Computed values

compound; system; experiment; method; remark; result
amorphous Si0.8Hf0.2O1.71N0.19 on GaN; -; -; r2SCAN with hybrid band edges; "a learned potential made the glass; this method failed a lab check: barrier for electrons"; ΔE_c (Si0.8Hf0.2O1.71N0.19 relative to GaN) 3.269 eV
6H SiC (0001)B covered by Ti2AlC (0001) (P6_3/mmc); -; -; r2SCAN+rVV10 with HSE06 band edges; this method failed a lab check: a barrier's change between two metals on one substrate; "Schottky barrier to the conduction band 0.57 eV; Schottky barrier to the valence band 2.34 eV"
BaHI (001) (P4/nmm) covered by LaBi (100) (Fm-3m); -; -; r2SCAN+rVV10 with HSE06 band edges; this method failed a lab check: a barrier's change between two metals on one substrate; "Schottky barrier to the conduction band 1.35 eV; Schottky barrier to the valence band 2.14 eV"
monolayer InSe on a PdTe2 electrode; -; -; r2SCAN+rVV10 with HSE06 band edges; this method failed a lab check: a barrier's change between two contacts, against spectra; "Schottky barrier to the conduction band 0.665 eV; Schottky barrier to the valence band 1.747 eV"
Lu2SiO5 (11-1) (C2/c) covered by Pd (100) (Fm-3m); -; -; r2SCAN+rVV10 with HSE06 band edges; this method failed a lab check: a barrier's change between two metals on one substrate; "Schottky barrier to the conduction band 3.33 eV; Schottky barrier to the valence band 3.19 eV"
AgInS2 (110) (I-42d) covered by YB2 (11-20) (P6/mmm); -; -; r2SCAN+rVV10 with HSE06 band edges; this method failed a lab check: a barrier's change between two metals on one substrate; "Schottky barrier to the conduction band 0.01 eV; Schottky barrier to the valence band 1.44 eV"
PtSi/Si (110) Schottky contact, with Te segregated at the interface; -; -; r2SCAN with HSE06 band edges; this method failed its lab check; "Schottky barrier to the conduction band 0.25 eV; Schottky barrier to the valence band 0.87 eV"
YCu5 on 6H-SiC(0001); -; -; r2SCAN with HSE06 band edges; this method failed its lab check; "Schottky barrier to the conduction band 0.83 eV; Schottky barrier to the valence band 2.08 eV"
Pmmn TaNi3(001) on R-3c Ga2O3(0001); -; -; r2SCAN+rVV10 with HSE06 band edges; this method failed a lab check: a barrier's change between two metals on one substrate; "Schottky barrier to the conduction band 1.55 eV; Schottky barrier to the valence band 3.08 eV"
Ni(111) on ZrO2(110) (polar orthorhombic hafnia structure); -; Ni on ZrO2: Schottky barrier for electrons 3.2 eV (ALD film on (100) Si, internal photoemission); r2SCAN+rVV10 with HSE06 band edges; -; Schottky barrier to the conduction band 2.26 eV
Ag2GeO3 (001) (P2_12_12_1) covered by Pd (110) (Fm-3m); -; -; r2SCAN+rVV10 with HSE06 band edges; this method failed a lab check: a barrier's change between two metals on one substrate; "Schottky barrier to the conduction band 0.39 eV; Schottky barrier to the valence band 0.85 eV"
As2Te3 (100) (C2/m) covered by YSi2 (001) (I4_1/amd); -; -; r2SCAN+rVV10 with HSE06 band edges; this method failed a lab check: a barrier's change between two metals on one substrate; "Schottky barrier to the conduction band 0.15 eV; Schottky barrier to the valence band 0.52 eV"
a-Al0.9Y0.1O1.5–monolayer MoS2 interface; -; -; r2SCAN with hybrid band edges; "a learned potential made the glass; this method failed its lab check"; "ΔE_c (Al0.9Y0.1O1.5 relative to MoS2) 2.237 eV; ΔE_v (barrier for holes) 2.722 eV"
H as an interstitial at the interface of TiC(111) on 4H-SiC(000-1); 3.05×10¹⁴ per cm²; -; HSE; "the cell has a built-in field; a lone dopant may differ; an idealized interface; the same calculation in r2SCAN failed its lab check on Si and Ge"; "electron Schottky barrier height 0.51 eV; p-type SBH 2.63 eV"
monolayer h-BN on Sc(10-10); -; -; r2SCAN+rVV10 with HSE06 band edges; -; "Schottky barrier to the conduction band 1.599 eV; Schottky barrier to the valence band 4.022 eV"
Co (0001) on orthorhombic perovskite-structured CaZrO3 (001); -; -; r2SCAN+rVV10 with HSE06 band edges; -; Schottky barrier to the conduction band 1.75 eV
Ag (111) on baryte-structured BaSO4 (100); -; -; r2SCAN+rVV10 with HSE06 band edges; -; Schottky barrier to the conduction band 3.20 eV
Ti/diamond (001) Schottky contact; -; -; r2SCAN with HSE06 band edges; this method failed its lab check; "Schottky barrier to the conduction band 3.64 eV; Schottky barrier to the valence band 1.66 eV"
Au5Sn/ZnO (0001) Schottky contact; -; -; r2SCAN with HSE06 band edges; this method failed its lab check; "Schottky barrier to the conduction band -0.01 eV; Schottky barrier to the valence band 2.50 eV"
NiAl/diamond (110) Schottky contact; -; -; r2SCAN with HSE06 band edges; this method failed its lab check; "Schottky barrier to the conduction band 4.11 eV; Schottky barrier to the valence band 1.19 eV"
Sb(0001) on BaF2(111) (fluorite structure); -; -; r2SCAN+rVV10 with HSE06 band edges; -; Schottky barrier to the conduction band 4.20 eV
PtS (110) (P4_2/mmc) covered by AlTi4N3 (0001) (P6_3/mmc); -; -; r2SCAN+rVV10 with HSE06 band edges; this method failed a lab check: a barrier's change between two metals on one substrate; "Schottky barrier to the conduction band 0.49 eV; Schottky barrier to the valence band 1.08 eV"
V4As3 on InGaP2(110); -; -; r2SCAN with HSE06 band edges; this method failed its lab check; "Schottky barrier to the conduction band 0.85 eV; Schottky barrier to the valence band 0.89 eV"
VP4/β-Ga2O3 (100) Schottky contact; -; -; r2SCAN with HSE06 band edges; this method failed its lab check; "Schottky barrier to the conduction band 1.43 eV; Schottky barrier to the valence band 2.76 eV"
ScAlN2 (100) (Pmc2_1) [wurtzite (11-20)] covered by VP (10-10) (P6_3/mmc); -; -; r2SCAN+rVV10 with HSE06 band edges; this method failed a lab check: a barrier's change between two metals on one substrate; "Schottky barrier to the conduction band 1.67 eV; Schottky barrier to the valence band 2.54 eV"
Sc3In/Si (110) Schottky contact; -; -; r2SCAN with HSE06 band edges; this method failed its lab check; "Schottky barrier to the conduction band 0.27 eV; Schottky barrier to the valence band 0.85 eV"
Si2N2O (100) (Cmc2_1) covered by TaTe2 (20-1) (C2/m); -; -; r2SCAN+rVV10 with HSE06 band edges; this method failed a lab check: a barrier's change between two metals on one substrate; "Schottky barrier to the conduction band 3.20 eV; Schottky barrier to the valence band 3.46 eV"
monolayer WSe2 on an Ir (100) electrode; -; -; r2SCAN+rVV10 with HSE06 band edges; this method failed a lab check: a barrier's change between two contacts, against spectra; "Schottky barrier to the conduction band 1.015 eV; Schottky barrier to the valence band 0.734 eV"
NbN/H-terminated diamond (001) Schottky contact; -; -; r2SCAN with HSE06 band edges; this method failed its lab check; "Schottky barrier to the conduction band 4.11 eV; Schottky barrier to the valence band 1.18 eV"
ZnO (10-10) (P6_3mc) covered by W (100) (Pm-3n); -; "W on ZnO: Schottky barrier for electrons 0.49 eV ((0001) face, UV ozone cleaned, air exposed; ideality factor 3.2, I-V)"; r2SCAN+rVV10 with HSE06 band edges; this method failed a lab check: a barrier's change between two metals on one substrate; "Schottky barrier to the conduction band 0.07 eV; Schottky barrier to the valence band 2.45 eV"
GdSi on Si(110), with segregated Cl; -; -; r2SCAN with HSE06 band edges; "this method failed its lab check; 4f levels left out"; "Schottky barrier to the conduction band 0.42 eV; Schottky barrier to the valence band 0.70 eV"
CdCN2 (01-12) (R-3m) covered by MoO2 (001) (P4_2/mnm); -; -; r2SCAN+rVV10 with HSE06 band edges; this method failed a lab check: a barrier's change between two metals on one substrate; "Schottky barrier to the conduction band 1.32 eV; Schottky barrier to the valence band 2.28 eV"